PtNO2F6 (Cmmm, #65) by DFT-LDA -> net magnetic moment μ 0.1 μB/atom
In2SbAsS6 (Pmn21) by r2SCAN meta-GGA -> atomic volume 25 Å3/atom
TaRh2Al (P4/mmm, #123) by RPA@r²SCAN -> E_f -0.8 eV per atom
CsKSn2O3 (C2, #5) by HSE06 hybrid DFT -> transverse acoustic velocity vT in polycrystalline form 1.710 km s⁻¹, elastic-constant Debye temperature TD 194.4 K
Ir4Pd2In5Ga (I4/mmm, #139) by PET-OMAD-S (machine-learned potential) -> E_f -0.3 eV per atom
V2Co3Ni (Cmmm, #65) by r2SCAN meta-GGA -> cell length a 3.582 Å, unit-cell parameter b 10.85 Å, unit cell dimension c 3.369 Å, theoretical density 8.557 g cm⁻³, avg. NN distance rNN 2.433 Å, shortest bond length from Ni to its first coordination sphere 2.459 Å
Rb3CuI2 (Immm, #71), under biaxial strain of +1% in the (001) plane by MACE-MPA-0 (machine-learned potential) (remark: without LO-TO splitting) -> highest optical phonon frequency at Γ 77 cm⁻¹
2H-tungsten diselenide, -1.5% axial strain in the [11-20] direction by GFN1-xTB (tight binding) -> strain energy 2.462 meV/atom, σ (uniaxial, tension positive) -2.856 GPa
GeSi2 (Imma, #74), under biaxial strain of -1% in the (001) plane by DFT (PBEsol) -> cell length a 3.857 Å, unit-cell parameter b 11.56 Å, unit cell dimension c 5.541 Å, theoretical density 3.463 g cm⁻³, avg. NN distance rNN 2.357 Å, shortest bond length from Si to its first coordination sphere 2.341 Å
Ti2VC2N (C2/m, #12) by HSE03 -> atomic volume 9 Å3/atom
ZnZr3 (P6_3/mmc, #194) by DFT-LDA (remark: doubtful: the average over energy may be far from the value at the Fermi level itself, and can even change the other way) -> density of states N(E) averaged over approximately EF ± 0.2 eV 1.137 states/eV per atom
SrCaRh2Sn2 (Imma) by DFT (PBEsol) -> density of states N(E) averaged over approximately EF ± 0.4 eV 0.667 states/eV per atom, Hill-averaged shear modulus GH 29.26 GPa, VRH-averaged elastic modulus E 74.67 GPa, highest Γ-point phonon frequency of the simulation cell 203.8 cm⁻¹, SrRhSn–CaRhSn mixing energy (P4/nmm endmembers as reference) 5.697 meV/atom, VRH Poisson's ratio 0.276
TiNi2Si2 (I4/mmm, #139) by r2SCAN meta-GGA -> theoretical density 5.776 g cm⁻³, avg. NN distance rNN 2.347 Å, cell length a 3.591 Å, unit cell dimension c 9.871 Å, mean Ti-site bond distance (CN = 16) 2.916 Å
Ba2Zn2GeSn (P-6m2, #187) by r2SCAN meta-GGA (remark: doubtful) -> ρph(300 K) in the ab plane 50.44 μΩ cm, phonon-limited electrical resistivity ρc at 300 K 168.4 μΩ cm, λep 0.202, mean free path of electrons at 300 K 9.870 nm
LiZn2ScSe4 (I-42m, #121), under 1 GPa pressure by PBEsol0 (remark: without LO-TO splitting) -> highest optical phonon frequency at Γ 379 cm⁻¹
CdSn4SeTe4 (I4mm, #107) by r²SCAN+rVV10 -> E_f -0.3 eV per atom
NaIn3Sb2Te2 (P-4m2, #115) by DFT (PBEsol) (remark: without LO-TO splitting) -> highest optical phonon frequency at Γ 185 cm⁻¹
TiMoVCrC2 (P4mm, #99) by MACE-MPA-0 (machine-learned potential) (remark: without LO-TO splitting) -> highest optical phonon frequency at Γ 721 cm⁻¹
PbCdSe2 (R-3m, #166) by r2SCAN meta-GGA -> cell length a 4.194 Å, unit cell dimension c 20.56 Å, theoretical density 7.595 g cm⁻³, avg. NN distance rNN 2.921 Å, shortest bond length from Pb to its first coordination sphere 3.067 Å, distance from Pb to its farthest first-shell neighbor 3.067 Å
Ag2TiS3 (Cc) by HSE06 hybrid DFT -> highest Γ-point phonon frequency of the simulation cell 456.0 cm⁻¹
HfNi2Si2 (I4/mmm), -2% uniaxial strain along [001] by DFT (PBEsol) -> density of states N(E) averaged over approximately EF ± 0.2 eV 0.490 states/eV per atom, direction-averaged ωp 5.497 eV, bare in-plane plasma frequency ωp,ab 4.861 eV, ωp ∥ c 6.586 eV, (ρλ)_avg over directions 9.539 10⁻¹⁶ Ω m², ρλ figure of merit for basal-plane transport 11.42 10⁻¹⁶ Ω m²
Cs2MgI4 (I4/mmm, #139) by AK13 -> average high-frequency dielectric constant 2.805, zero-frequency electronic refractive index (directional average) 1.675, birefringence Δn (ne − no) -0.021
TaWGeSi3 (P4mm, #99), under biaxial strain of +0.8% in the (100) plane by PET-MAD-S 1.6 (machine-learned potential) (remark: without LO-TO splitting) -> highest optical phonon frequency at Γ 354 cm⁻¹
Ga5N3As2 (R3m), +2% biaxial strain in the (10-10) plane by SOGGA (remark: without LO-TO splitting) -> highest optical phonon frequency at Γ 604 cm⁻¹
MgYNi2P2 (P-3m1, #164) by DFT (PBEsol) (remark: without LO-TO splitting) -> highest optical phonon frequency at Γ 378 cm⁻¹
zinc-blende cadmium selenide (F-43m, #216), -3% (110) biaxial strain, out-of-plane dimension fixed by DFT (PBEsol) -> strain energy 19.61 meV/atom, average of the two in-plane principal stresses (tension taken as positive) -3.950 GPa
Cu2CdSiSe4 (Pmn2_1, #31), [100]–[001] shear strain: +4.5% by PET-OMat-S (machine-learned potential) -> strain energy 3.128 meV/atom, tangential stress 0.965 GPa
Zn3Se2Te (Imm2, #44), +3% (001) biaxial strain, out-of-plane dimension fixed by HSE06 hybrid DFT -> calculated smallest valence-to-conduction band gap at the same k-point 1.869 eV
LaZn2Ga3 (P6/mmm, #191) by r2SCAN meta-GGA -> atomic volume 19 Å3/atom
La2YAlN (P4/mmm, #123) by HSE06 hybrid DFT -> density of states N(E) averaged over approximately EF ± 0.4 eV 0.351 states/eV per atom
CaMgZnAl (F-43m, #216), under 6 GPa pressure by LAK -> density of states N(E) averaged over approximately EF ± 0.2 eV 0.253 states/eV per atom, Fermi velocity averaged over the Fermi surface 10.46 10⁵ m/s
Ta2NbB6 (P6/mmm) by SevenNet-0 (machine-learned potential) -> E_f -0.7 eV per atom